DFT results

asymmetric 45.0° grain boundary (4 -4 1)/(-1 -14 10) (Σ99) in L12 Al3Sc
functional: r2SCAN
remark: not checked against measurements
grain boundary energy: 1.23 J/m²

Σ9 (221)[1-10] symmetric tilt grain boundary in bcc Mo
functional: RPBE
remark: the same calculation in r2SCAN missed its lab check
grain boundary energy: 2.015 J/m²

Σ5 (210)[001] symmetric tilt grain boundary in CsCl-type IrAl
functional: r2SCAN
remark: not checked against measurements
grain boundary energy: 1.475 J/m²
excess volume per area: 0.44 Å

asymmetrical 85° grain boundary (1 -1 0 1)/(-5 6 -1 -7) of hcp Ru
functional: r2SCAN
remark: not checked against measurements
grain boundary energy: 1.87 J/m²

Σ17[1-10](334) symmetric tilt GB in BCC W
functional: RPBE
remark: the same calculation in r2SCAN missed its lab check
grain boundary energy: 2.322 J/m²

Σ3 (112)[1-10] symmetric tilt grain boundary in diamond-cubic Si
functional: PBEsol
remark: not checked against measurements; a lower structure may exist
grain boundary energy: 0.346 J/m²

the asymmetric 46.4° grain boundary (12 -11 5)/(16 -3 -5) (Σ29) in fcc Rh
functional: PBEsol
remark: not checked against measurements
grain boundary energy: 1.73 J/m²

Σ57 (774)[1-10] symmetric tilt grain boundary in bcc Ta
functional: r2SCAN
remark: this method missed its lab check
grain boundary energy: 1.483 J/m²
excess volume per area: 0.13 Å

Σ31 (7-32)[11-2] symmetric tilt grain boundary in fcc Ir
functional: r2SCAN
remark: this method missed its lab check
grain boundary energy: 1.706 J/m²
excess volume per area: 0.26 Å

Σ57 (445)[1-10] symmetric tilt grain boundary in CsCl-type NiAl
functional: r2SCAN
remark: not checked against measurements
grain boundary energy: 1.089 J/m²
excess volume per area: 0.37 Å

Σ29 (423)[11-2] symmetric tilt grain boundary in rock-salt TiN
functional: r2SCAN
remark: not checked against measurements
grain boundary energy: 2.505 J/m²
excess volume per area: 0.50 Å

Σ27 (115)[1-10] symmetric tilt grain boundary in CsCl-type RuAl
functional: r2SCAN
remark: not checked against measurements
grain boundary energy: 1.733 J/m²
excess volume per area: 0.25 Å